Calculated properties

Task: estimate the r2SCAN meta-GGA result for an O atom (bonded to 2 Ga and 1 Zn; 3.87 Å from the defect) at interstitial H (charge +1; as a hydroxyl; nearest metals Zn at 2.5 Å, Ga at 2.5 Å, Zn at 2.5 Å, Zn at 2.6 Å and Ga at 2.8 Å) in amorphous Ga-Zn oxide (Ga:Zn = 1:1) (remark: such values missed their lab check; a learned potential made the glass; includes a lasting rearrangement of the glass).
Answer: ¹⁷O quadrupole coupling constant (C_Q) 4.05 MHz and asymmetry parameter η of the electric field gradient tensor 0.54

Task: estimate the RPBE on rescaled rev-vdW-DF2 geometries result for a single Sb dopant replacing a host atom 2.5 Å under the Mo(111) surface (remark: the same calculation in rev-vdW-DF2 missed its lab check on pure metals).
Answer: formation energy of substitutional Sb at the Mo site relative to SbH3(g) − 3/2 H2(g) and Mo(s) 0.45 eV and segregation energy E_seg with respect to the same type of site at a depth of 5.2 Å (negative if this site is favoured) 0.26 eV

Task: estimate the RPBE//rev-vdW-DF2 result for OH adlayer/Al-terminated D0₂₃-ZrAl3(110) (1.47 nm² cell) (remark: not checked against measurements; the surface itself rearranges).
Answer: average formation energy per adsorbate at a coverage of 10.2 nm⁻², relative to gas-phase H2O and H2 -1.08 eV, average formation energy per adsorbate at a coverage of 12.2 nm⁻², relative to gas-phase H2O and H2 -1.05 eV, average formation energy per adsorbate at a coverage of 14.3 nm⁻², relative to gas-phase H2O and H2 -1.01 eV and average formation energy per adsorbate at a coverage of 16.3 nm⁻², relative to gas-phase H2O and H2 -0.97 eV

Q: What does r2SCAN meta-GGA give for Hf migration along the N-terminated Cu(111)/TiN(111) coincidence interface (matched at 4:3 surface cells, rotated by 30°, TiN strained by -2.4% and -2.4%) (remark: this method missed its lab check; an idealized interface; may depend on the cell's width)?
A: The Hf interstitial/interstitialcy migration energy, [-101] direction is 2.14 eV and the Hf interstitial/interstitialcy migration energy, [1-21] direction is 2.14 eV.

Task: estimate the rev-vdW-DF2 result for the Ir(C2H4)2(acac) adsorbate on Ir(111) in the presence of 7.4 pre-adsorbed O atoms per nm² (1.61 nm² cell, acac: acetylacetonate).
Answer: d_min(Ir_ads-Ir_surf) 2.78 angstrom, smallest bond length between C of the adsorbate and Ir of the surface 2.19 angstrom, smallest bond length between O of the adsorbate and Ir of the surface 2.06 angstrom, r_max(Ir–C), adsorbate-internal bonds 2.19 angstrom, maximum C-C bond length within the adsorbate 1.52 angstrom and adsorbate Ir–O bond length 2.16 angstrom

Q: What does HSE06 hybrid DFT give for vacant O site in amorphous In–Ga–Zn oxide (In:Ga:Zn = 5:1:3) (mean over 4 sites with 3 In + 1 Zn around the O site, Fermi level at the conduction band minimum, against ½O2) (remark: a learned potential made the glass; not checked against measurements; some of its traps are shallow in r2SCAN, and may ionise in a larger cell)?
A: The E^f (q = 0) is 3.31 eV.

Q: What does HSE06 ΔSCF on r2SCAN+rVV10 geometries give for a C atom (bonded to 3 H and Si; one of 6 alike) of intact adsorbed SiMe3(NHSiMe3) on clean AlN(10-10) slab (coverage 0.59 per nm²) (remark: its lab check passed, but had no case like this; at best metastable, as a reacted form is lower)?
A: The C 1s core ionization energy (relative to the vacuum level of the surface with no adsorbate, calibrated using one experimental peak) is 290.15 eV.

Task: estimate the r2SCAN meta-GGA result for tungsten carbide (WC) (space group P-6m2, No. 187) (WC-type structure, under a constant hydrostatic pressure of 8 GPa, in shear on (0001) along [1-100], other stresses relaxed, stress and strain counted from the hydrostatic state).
Answer: frequency of the softest non-translational phonon mode in a small supercell under 14% shear strain (negative values denote imaginary modes) 4.09 THz

Q: What does GGA-PBEsol give for Zr_i diffusion in α-quartz GeO2 (space group P3_121, No. 152) (path: the lowest for long-range travel along one line, charge +4) (remark: a rival form or path lies close; not checked against measurements)?
A: The migration volume (positive if pressure raises the barrier) is 2.9 Å³, the strain derivative of the migration barrier for biaxial strain in the (001) plane (tensile positive) is -43 meV/%, the minimum strain derivative of the migration barrier over orientations, uniaxial stress along [100] (tensile strain positive) is -54 meV/% and the maximum strain derivative of the migration barrier over orientations, uniaxial stress along [100] (tensile strain positive) is 22 meV/%.

Task: estimate the PBEsol ΔSCF on r2SCAN+rVV10 geometries result for a Cl atom (bonded to Si, and to Hf of the surface) of intact adsorbed SiMe3Cl on fluorinated monoclinic HfO2(001) surface with 7.6 bridging F atoms per nm² (coverage 0.95 per nm²) (remark: not checked against measurements; one of several forms of this termination; the surface is metastable, as it has a lower form; at best metastable, as a reacted form is lower).
Answer: shift in chlorine 2p3/2 binding energy from that of chlorine bonded to silicon in trimethylchlorosilane (TMCS) vapor 0.25 eV

Task: estimate the rev-vdW-DF2//r2SCAN+rVV10 result for initially pristine ZrN (100), with 1.2 N per nm² replaced by O (0.84 nm² cell).
Answer: work function Φ 2.74 eV and work function change upon surface modification 0.01 eV

Q: What does HSE06+D3(BJ) give for V_O near the a-HfO2/1L-WS2 interface (3.2 Å into the amorphous HfO2 from interface 1, total charge 0, reaction: among the atoms of the O vacancy + H2, a step that breaks Hf-H and forms Hf-H) (remark: one path at one site in one model; the start was held apart, and is no minimum; not checked against measurements)?
A: The energy of reaction (final minus initial state) is -1.39 eV.

Task: estimate the optB86b-vdW on r2SCAN geometries result for a Li atom occupying an Al lattice site in Os-Al compound OsAl (space group Pm-3m, No. 221) (rich limits set by the pure elements or spontaneous vacancies, ignoring other compounds) (remark: not checked against measurements).
Answer: heat of solution of bulk lithium at the Os-rich limit 1.42 eV and heat of solution of bulk lithium at the Al-rich limit 2.15 eV

Q: What does LAK on r2SCAN geometries give for diamond-structure Si (Fd-3m) in which Ti replaces 1.56% of the atoms (N_Ti = 7.7×10²⁰ cm⁻³) (periodic array of neutral dopants, at the undoped r2SCAN lattice, no spin-orbit coupling) (remark: not checked against measurements)?
A: The mean position above E_v of the Ti d level in the conduction band is 1.63 eV, the E_bottom(Ti d level in CB) − E_V is 1.07 eV, the high-energy edge of the titanium d level in the conduction band, measured from the top of the valence band is 2.40 eV, the electron occupancy of the resonant Ti d level in the CB is 0.0 % and the projection of the conduction-band Ti d level onto the Ti atom is 55 %.

Q: What does r2SCAN meta-GGA give for a pair made of a Zn atom occupying an Al lattice site and H in an interstitial position in sapphire (Al2O3) (net spin 1 μB at charge -1 and 0 μB at charge -2) (remark: one charge is never the lowest (negative U); the pair isn't bound at some charges; such energies were too low in their lab check)?
A: The vertical luminescence energy for conduction-band electron capture, initial defect charge -1 is 0.61 eV, the vertical optical ionization energy, electron to the conduction band, initial charge state -2 is 4.49 eV, the vertical PL energy, valence band hole captured by the defect at q = -2 is 2.66 eV and the vertical photoionisation energy for hole release from charge state -1 is 6.54 eV.

Q: What does r2SCAN+rVV10//rev-vdW-DF2 give for SiH2Cl2* → SiHCl2* + H* over Ni-terminated δ-phase Ni2Si(100) (setting b < a < c) carrying 22.9 Ni atoms nm⁻² (1.05 nm² cell) (remark: the same calculation in rev-vdW-DF2 missed its lab check on clean surfaces' barriers; may include the slab's own magnetism; the saddle is mainly another motion than the bond's breaking)?
A: The reverse activation energy relative to the separately adsorbed products is 2.24 eV and the transition-state energy referenced to the vapor-phase reactant is -1.06 eV.